Calculated properties

compound & symmetry & case & theory & result \\
\hline
CuAu-I GaAlAs2 & - & - & PBE+D3(BJ) & formation energy -0.36 eV per atom \\
B3 In1 N4 & Imm2 & - & DFT-LDA & volume per atom 10.6 A^3/atom \\
CsCl-type AuLi & Pm-3m & - & GGA-PBE & volume per atom 15.2 A^3/atom \\
Al3 In2 N6 Y1 & Cm & - & GGA-PBEsol & lattice parameter a 12.34 angstrom; lattice constant b 3.344 angstrom; unit-cell edge length c 7.839 angstrom; mass density 5.112 g/cm^3; average nearest-neighbor distance 1.960 angstrom; conventional-cell β 103.9 ° \\
lithium formate monohydrate (LiCH3O3) & - & - & PBE+D3(BJ) & formation energy -1.28 eV per atom \\
SnSSe & Cm & +1.2% biaxial strain in the (100) plane & PBE+D3(BJ) & volume per atom 24.4 A^3/atom \\
Pb2 Si1 Sn3 & P3m1 & - & MACE-MPA-0 (machine-learned potential) & formation energy 0.20 eV per atom \\
Hf1 S4 Ti1 & P-4m2 & pressurized to 16 GPa & HSE & calculated smallest valence-to-conduction band gap at the same k-point 1.122 eV \\